{"formula": "Zr3VFe8", "sg": "P3m1, #156", "xc": "r2SCAN meta-GGA", "crystallographic density D_x [g/cc]": 7.38, "energy relative to the most stable decomposition products [meV atom⁻¹]": 49, "cohesive energy [eV/atom]": 5.05, "electronic density of states at the Fermi level N(E_F) [per eV per atom]": 0.78}
{"formula": "hcp Sc (11-20)", "xc": "r²SCAN+rVV10", "specific surface energy [J/m2]": 1.47}
{"formula": "MgMnO3", "sg": "R-3, #148", "case": "neutral V(Mn), Mn-rich", "xc": "r²SCAN+U", "E_f [eV]": 10.91}
{"formula": "CaZnOS", "sg": "P6_3mc, #186", "xc": "r²SCAN+rVV10", "volume [Å3/atom]": 17.1}